DFT results

* hydrogen-passivated Si0.5Ge0.5(100)-2×1 surface with a single H bonded to every dimer atom, etch step (*Ge)2(*GeH)SiH + HCl(g) → (*Ge)(*GeH)SiHCl + *GeH (HCl breaking the Si-Ge back bond), Si site with initial bond lengths Si-H 1.49 Å and Si-Ge 2.38, 2.39, 2.45 Å, breaking the 2.38 Å bond, 1.22 nm² cell: transition-state theory on HSE06-D3(BJ)//r²SCAN+rVV10 (remark: r2SCAN+rVV10 missed its lab check on barriers; a lower path may exist; one random arrangement of the alloy) log10 of the reaction rate per free site in s⁻¹ from the gas phase at 1 Torr and 25 °C -17.4, log10 of the reaction rate per free site in s⁻¹ from the gas phase at 1 Torr and 250 °C -8.5, log10 of the reaction rate per free site in s⁻¹ from the gas phase at 1 Torr and 600 °C -3.6, log10 of the forward rate constant (s⁻¹) at 25 °C, starting from the adsorbed reactant -12.0, log10 of the forward rate constant (s⁻¹) at 250 °C, starting from the adsorbed reactant -1.7
* β-Si3N4(0001) with 6.0 × 10¹⁴ NH2/cm² and 6.0 × 10¹⁴ NH/cm², etch step (*N)GeF3 + HF(g) → *NH + GeF4(g) (HF breaking the last Ge-N back bond; once the site has reacted with 2 HF; Ge in place of the reacting Si atom; the site also has a dative bond to *NH; the site also has a dative bond to *NH2), A_cell = 1.50 nm²: transition-state theory on HSE06-D3(BJ)//r²SCAN+rVV10 (remark: r2SCAN+rVV10 missed its lab check on barriers; a higher saddle may lie on the way; other bonds change too; the reference surface relaxed to a lower form) log10 of the reaction rate per free site in s⁻¹ from the gas phase at 1 Torr and 250 °C -6.5, log10 of the reaction rate per free site in s⁻¹ from the gas phase at 1 Torr and 600 °C -2.3, log10 of the forward rate constant (s⁻¹) at 25 °C, starting from the adsorbed reactant -14.7, log10 of the forward rate constant (s⁻¹) at 250 °C, starting from the adsorbed reactant -2.4, log10 of the forward rate constant (s⁻¹) at 600 °C, starting from the adsorbed reactant 4.2
* SiO2(101) surface (α-cristobalite) bearing 4.9 OH/nm² as single silanols, reaction O-Fe(C5H5)* + HCOOH → O-Fe(O2CH)* + CpH (co-reactant's ligand exchange; following O-H* + FeCp2 → O-Fe(C5H5)* + CpH; the grafted Fe is bonded to one O and one OH of the surface), in-plane supercell area 1.63 nm²: transition-state theory on RPBE//r²SCAN+rVV10 (remark: r2SCAN+rVV10 missed its lab check on barriers) log10 of the reaction rate per free site in s⁻¹ from the gas at 1 Torr and 100 °C -0.5, log10 of the reaction rate per free site in s⁻¹ from the gas at 1 Torr and 200 °C -0.2, log10 of the reaction rate per free site in s⁻¹ from the gas at 1 Torr and 300 °C 0.0, log10 of the reaction rate per free site in s⁻¹ from the gas at 1 Torr and 400 °C 0.1
* bare (001) face of tetragonal-phase SrTiO3, terminated by a SrO plane, etch step SF6(g) → 2 F (each on 2 Sr) + SF4 (on 1 Sr), where the SF4 is held only through its F, with no bond from its S to the surface (SF6 breaking its S-F bond), 1.21 nm² slab cell: transition-state theory on RPBE//r²SCAN+rVV10 (remark: not checked against measurements; a spin crossing wasn't calculated) log10 of the reaction rate per free site (s⁻¹) from the gas at 1 Torr and 25 °C 1.2, log10 of the reaction rate per free site (s⁻¹) from the gas at 1 Torr and 250 °C 2.5, log10 of the reaction rate per free site (s⁻¹) from the gas at 1 Torr and 600 °C 3.5
* otherwise H-passivated 4H-SiC(0001), reaction H(g) + NH2* → NH* + H2(g) (abstraction by a radical) at a surface Si atom, neighbouring Si atom carrying H, lateral cell area 0.98 nm²: transition-state theory on RPBE//r²SCAN+rVV10 (remark: r2SCAN+rVV10 missed its lab check on barriers) log10 of the reaction rate per free site in s⁻¹ from the gas at 1 Torr and 1100 °C 3.1, log10 of the reaction rate per free site in s⁻¹ from the gas at 1 Torr and 1350 °C 3.4, log10 of the reaction rate per free site in s⁻¹ from the gas at 1 Torr and 1600 °C 3.7
* Ge(111):H, reaction GaCH3(g) + H* → GaH(CH3)* (insertion in a surface bond) at a surface Ge atom, in-plane supercell area 1.25 nm²: transition-state theory on HSE06-D3(BJ)//r²SCAN+rVV10 with a ωB97M-V cluster correction (remark: not checked against measurements) log10 of the reaction rate per free site in s⁻¹ from the gas at 1 Torr and 300 °C -4.9, log10 of the reaction rate per free site in s⁻¹ from the gas at 1 Torr and 400 °C -3.8, log10 of the reaction rate per free site in s⁻¹ from the gas at 1 Torr and 500 °C -3.0, base-10 logarithm of the rate constant (s⁻¹) at 300 °C, with the adsorbed state as the initial state 2.4, base-10 logarithm of the rate constant (s⁻¹) at 400 °C, with the adsorbed state as the initial state 3.8, base-10 logarithm of the rate constant (s⁻¹) at 500 °C, with the adsorbed state as the initial state 4.9
* clean (11-20)-oriented AlN surface, reaction N2H4(g) → N2H3* + H* (dissociative adsorption; N2H3 goes to the Al atom and H to the N atom) at two bonded surface atoms (bare Al and bare N), A_cell = 1.07 nm²: transition-state theory on HSE06-D3(BJ)//r²SCAN+rVV10 (remark: r2SCAN+rVV10 missed its lab check on barriers) log10 of the reaction rate per free site (s⁻¹) from the gas phase at 1 Torr and 1100 °C 4.2, log10 of the reaction rate per free site (s⁻¹) from the gas phase at 1 Torr and 1350 °C 3.9, log10 of the reaction rate per free site (s⁻¹) from the gas phase at 1 Torr and 1600 °C 3.6, log_10 k(1100 °C) for barrier crossing by the adsorbed reactant (k in s⁻¹) 7.7, log_10 k(1350 °C) for barrier crossing by the adsorbed reactant (k in s⁻¹) 8.7, log_10 k(1600 °C) for barrier crossing by the adsorbed reactant (k in s⁻¹) 9.5
* monoclinic HfO2(-111) bearing 2.3 terminal OH and 2.3 bridging OH per nm² (hydroxylated), reaction O-GaMe2* + H2O → O-GaMe(OH)* + CH4 (co-reactant's ligand exchange; following O-H* + GaMe3 → O-GaMe2* + CH4; the grafted Ga is bonded to one O and one OH of the surface), A_cell = 1.31 nm²: transition-state theory on RPBE//r²SCAN+rVV10 (remark: r2SCAN+rVV10 missed its lab check on barriers; a higher saddle may lie on the way; the barrier may be largely the molecule's release from another site) log10 of the reaction rate per free site (s⁻¹) from the gas phase at 1 Torr and 300 °C -2.3, log10 of the reaction rate per free site (s⁻¹) from the gas phase at 1 Torr and 400 °C -1.8, log_10 k(100 °C) for barrier crossing by the adsorbed reactant (k in s⁻¹) -2.3, log_10 k(200 °C) for barrier crossing by the adsorbed reactant (k in s⁻¹) 0.8, log_10 k(300 °C) for barrier crossing by the adsorbed reactant (k in s⁻¹) 2.9, log_10 k(400 °C) for barrier crossing by the adsorbed reactant (k in s⁻¹) 4.3